DFT results

With rSCAN, we obtain for PtTiSnSe$_{6}$ (No. 163) (remark: doubtful: it includes the strain energy of another functional's geometry) an energy of formation of -0.66 eV per atom.

Calculations on Mg$_{2}$SnZn$_{2}$Se$_{5}$ (No. 107) with MACE-MPA-0 (machine-learned potential) yield a volume of 22.0 Å³ per atom.

Calculations on Mn$_{2}$Pd$_{3}$Fe$_{3}$ (No. 47) (-0.8% (001) biaxial strain) with r2SCAN (remark: not the ground state) yield a lattice constant a of 3.480 Å, a lattice constant b of 3.909 Å, a lattice constant c of 8.224 Å, a density of 8.856 g/cm³, a mean distance to the nearest neighbour of 2.617 Å and a shortest distance from Fe to its first shell of neighbours of 2.617 Å.

Calculations on RuCoIr$_{2}$Si$_{2}$ (No. 156) with HSE06 yield a density of states within about 0.4 eV of the Fermi level of 0.401 states/eV per atom.

With r2SCAN, we obtain for carbon disulfide (No. 60) a hole mass (harmonic mean over directions) of 1.447 m_e.

Calculations on Lu$_{2}$CN$_{2}$O$_{2}$ (No. 164) with PBEsol yield a volume of 13.0 Å³ per atom.

With HISS, we obtain for MnAlB (C2/m) (+2.4% biaxial strain in the (001) plane) a calculated band gap of 0.83 eV.

With LDA, we obtain for ZnCu$_{2}$GeTe$_{4}$ (No. 40) a density of states within about 0.4 eV of the Fermi level of 0.369 states/eV per atom.